Simulation summary

ordered Mg0.5Zn0.5Se in R-3m, Br-for-Se substitution (Br_Se), on 1 of 26 sublattice sites by DFT (LDA) (remark: doubtful: it includes the strain energy of another functional's geometry) => energy of substitution -0.99 eV
ordered HgS0.8Te0.2 in I-4m2, Bi-for-Te substitution (Bi_Te), on 1 of 5 sublattice sites by DFT (LDA) (remark: doubtful: it includes the strain energy of another functional's geometry) => energy of substitution 1.11 eV
WTe2, Sb substituting for W in a sheet, 1 in 12 by PET-OMat-S (machine-learned potential) => energy of substitution 2.20 eV
VWN2 in Pmm2, Ti-for-vanadium substitution (Ti_V), on 1 of 8 sublattice sites by DFT-PBEsol => energy of substitution -1.34 eV
Nb2W3C2N3 in P-6m2, O substituting for C, 1 in 8 by DFT-PBE => energy of substitution -0.88 eV
Mo4S4SeTe3 in Cm, Nb-for-Mo substitution (Nb_Mo) (next to 4 S and 2 Se), on 1 of 8 sublattice sites by DFT-r2SCAN (remark: doubtful: it includes the strain energy of another functional's geometry) => energy of substitution -1.19 eV
GeSb2S2Te2 in R3m, Pb substituting for Sb (next to 3 S and 3 Te), 1 in 8 by MS2 (remark: doubtful: it includes the strain energy of another functional's geometry) => energy of substitution -0.50 eV
Ti4C3 in R-3m, P-for-C substitution (P_C) (6-fold site), on 1 of 12 sublattice sites by DFT-PBE => energy of substitution -1.36 eV
WMoS2Te2 in P3m1, Nb-for-W substitution (Nb_W), on 1 of 4 sublattice sites by PET-MAD-S 1.6 (machine-learned potential) (remark: doubtful: it includes the strain energy of another functional's geometry) => energy of substitution -1.51 eV
PdTiMoS6 in Cm, Se substituting for S (site 4 of 6), 1 in 18 by PBE+D3(BJ) => energy of substitution 0.28 eV
kalsilite (KAlSiO4) in P6_3, In-for-Si substitution (In_Si), on 1 of 6 sublattice sites by DFT-r2SCAN => energy of substitution 8.25 eV
rock-salt ZrN in Fm-3m, S substituting for N, 1 in 16 by DFT (LDA) (remark: doubtful: it includes the strain energy of another functional's geometry) => energy of substitution 2.68 eV
TiNbO4 in Pmma, Zr-for-Ti substitution (Zr_Ti), on 1 of 4 sublattice sites by DFT-r2SCAN => energy of substitution -0.48 eV
ordered Sc0.5Ga0.5N in R-3m, O-for-N substitution (O_N), on 1 of 14 sublattice sites by DFT-PBE => energy of substitution -2.11 eV
α-Si3N4 in P31c, C substituting for N (site 1 of 4), 1 in 16 by PET-OMat-S (machine-learned potential) => energy of substitution 3.41 eV
SiC in R3m, Ga-for-Si substitution (Ga_Si), (111)-oriented, in-plane biaxial strain of -1%, 1 of 16 sites doped by DFT-PBE (remark: doubtful) => energy of substitution 2.56 eV
double perovskite Ba2LiOsO6, W-for-Os substitution (W_Os), on 1 of 4 sublattice sites by revPBE (remark: doubtful: it includes the strain energy of another functional's geometry) => energy of substitution -4.53 eV
SnSi7 in P-43m, Bi substituting for Si (next to 3 Si and 1 Sn), 1 in 28 by DFT-PBE => energy of substitution 1.31 eV
TaNbN2 in P-6m2, Bi substituting for Ta, 1 in 9 by DFT-PBE (remark: doubtful: it includes the strain energy of another functional's geometry) => energy of substitution 6.11 eV
Mg3GaAlO6 in R3m, Cl-for-O substitution (Cl_O) (site 4 of 6), on 1 of 24 sublattice sites by DFT-PBE => energy of substitution 7.00 eV
HgTe in P3_221, Cl-for-Te substitution (Cl_Te), (0001)-oriented, in-plane biaxial strain of +2.25%, 1 of 12 sites doped by PET-OMat-S (machine-learned potential) => energy of substitution -0.80 eV
Sc2GaAlO6 in R3, Zr substituting for Sc (site 2 of 2), 1 in 8 by SevenNet-l3i5 (machine-learned potential) => energy of substitution 1.33 eV
RuCoNiGe6 in P3m1, In substituting for Ge (next to 1 Co, 6 Ge and 3 Ru), 1 in 24 by DFT-PBE => energy of substitution -0.10 eV
tr6-CaSi2, Ga-for-Si substitution (Ga_Si) (site 1 of 2), on 1 of 16 sublattice sites by RPBE (remark: doubtful: it includes the strain energy of another functional's geometry) => energy of substitution -0.09 eV